{"compound": "MnFe2O4", "space_group": "Cm", "lab value": "MnFe2O4 (cubic, Fd-3m): formation enthalpy -1226 kJ/mol (298 K)", "method": "r2SCAN+U", "formation energy [eV atom⁻¹]": -1.8}
{"compound": "SrAl2Se4", "space_group": "I422", "method": "r2SCAN+rVV10", "formation energy [eV atom⁻¹]": -1.5}
{"compound": "ReAl", "space_group": "P4/nmm", "method": "r²SCAN", "formation energy [eV atom⁻¹]": -0.4}
{"compound": "LiBaInP2", "space_group": "P2/m", "method": "GGA-PBE", "formation energy [eV atom⁻¹]": -0.8}